PBE+D3(BJ) run on 2H-WSSe (P63mc), sheet, 3 layers finished: effective mass of electrons = 0.61 m₀